DFT results

monoclinic KCuPuTeS$_{2}$ (P2$_{1}$/m) | r²SCAN+rVV10 | V/N: 26.4 Å³ per atom
tetragonal Sc$_{5}$AlSb$_{2}$ (I4/mcm) | DFT (r2SCAN) | shortest Al–Al distance: 2.84 Å | shortest Sc–Sc distance: 2.84 Å | nearest-neighbour Sc–Sb distance: 2.92 Å | nearest-neighbour Sc–Al distance: 2.93 Å
CaZrSiO5 (C2/c) | DFT (r2SCAN) | formation energy per atom: -3.43 eV atom⁻¹
monoclinic In$_{6}$Ga$_{5}$Sn (C2/m) | DFT (r2SCAN) | spectral reflectance R(λ) at 450 nm: 85 % | spectral reflectance R(λ) at 550 nm: 84 % | spectral reflectance R(λ) at 633 nm: 84 % | spectral reflectance R(λ) at 650 nm: 84 %